Computed values

AlN, Ge dopant on an Al site next to an interstitial H atom (Ge_Al–H_i), charge +1, spin 1/2, about Cs symmetry, nucleus: Al with 4 N at 1.87 to 1.92 Å, 4.04 Å from the atom with the most spin, mean of 2 alike / HSE06 (remark: this charge is never the stable one; the isotropic part lacks core polarization) / a_iso(²⁷Al) 16.6 MHz / axial part b of the aluminum-27 hyperfine interaction (A∥ = A_iso + 2b) 1.91 MHz